Simulation summary

CoRhAl3 (#156); PBE; density of states within about 0.2 eV of the Fermi energy: 0.713 states/eV per atom
tetragonal HfH2, +1.6% biaxial strain parallel to (001); PBEsol; density of states within about 0.2 eV of the Fermi energy: 0.148 states/eV per atom; intraband plasma frequency ω_p (isotropic average): 4.072 eV; intraband plasma energy for polarisation parallel to the basal plane: 4.035 eV; unscreened plasma frequency along c: 4.144 eV; directionally averaged resistivity–mean free path product: 19.54 10⁻¹⁶ Ω m²; in-plane ρ_0 × λ (⊥ c): 20.04 10⁻¹⁶ Ω m²
NiSi2 (Fm-3m), at 10 GPa; LDA; density of states within about 0.2 eV of the Fermi energy: 0.286 states/eV per atom; Fermi velocity averaged over the Fermi surface: 6.384 10⁵ m/s
TaMo3 (#65); LDA; density of states within about 0.2 eV of the Fermi energy: 0.473 states/eV per atom; Fermi velocity averaged over the Fermi surface: 7.304 10⁵ m/s
TiAlN2 (#129); r2SCAN; density of states within about 0.2 eV of the Fermi energy: 0.183 states/eV per atom
Ti4CN2 (#139); optB88-vdW; density of states within about 0.2 eV of the Fermi energy: 0.620 states/eV per atom
AuIn2Sn (#187), cell parameters taken from AuAg2Sn; PBEsol; density of states within about 0.2 eV of the Fermi energy: 0.343 states/eV per atom; intraband plasma frequency ω_p (isotropic average): 9.636 eV; intraband plasma energy for polarisation parallel to the basal plane: 9.598 eV; unscreened plasma frequency along c: 9.711 eV; directionally averaged resistivity–mean free path product: 7.682 10⁻¹⁶ Ω m²; in-plane ρ_0 × λ (⊥ c): 7.770 10⁻¹⁶ Ω m²
TiAl3-type NbGa3; PBE; density of states within about 0.2 eV of the Fermi energy: 0.165 states/eV per atom; Fermi velocity averaged over the Fermi surface: 3.336 10⁵ m/s
NbZrN2 (#187); PBE; density of states within about 0.2 eV of the Fermi energy: 0.391 states/eV per atom
NiH (#225); PBE; density of states within about 0.2 eV of the Fermi energy: 0.421 states/eV per atom; Fermi velocity averaged over the Fermi surface: 4.071 10⁵ m/s; intraband plasma frequency ω_p (isotropic average): 5.769 eV; directionally averaged resistivity–mean free path product: 6.907 10⁻¹⁶ Ω m²
ZrTaCN (#156); WC; density of states within about 0.2 eV of the Fermi energy: 0.210 states/eV per atom; Fermi velocity averaged over the Fermi surface: 5.219 10⁵ m/s
Ni3CuIn2 (#187); r2SCAN; density of states within about 0.2 eV of the Fermi energy: 0.462 states/eV per atom; intraband plasma frequency ω_p (isotropic average): 4.209 eV; intraband plasma energy for polarisation parallel to the basal plane: 3.690 eV; unscreened plasma frequency along c: 5.090 eV; directionally averaged resistivity–mean free path product: 14.21 10⁻¹⁶ Ω m²; in-plane ρ_0 × λ (⊥ c): 17.12 10⁻¹⁶ Ω m²